An ordered alloy with C on 1 of 8 Al sites in AlN (P6₃mc) (wurtzite-type, uncharged Al₇CN₈ cell in space group P3m1, under pure shear stress along [1̄21̄0] on (101̄0), remaining stresses relaxed) was studied in DFT (PBEsol), where its true shear stress (at 1.4% shear strain) equals 1.52 GPa, its true shear stress (at 3.5% shear strain) equals 3.79 GPa, its true shear stress (at 7% shear strain) equals 7.43 GPa, its true shear stress (at 10.5% shear strain) equals 10.8 GPa, its true shear stress (at 14% shear strain) equals 13.6 GPa and its true shear stress (at 17.5% shear strain) equals 15.6 GPa.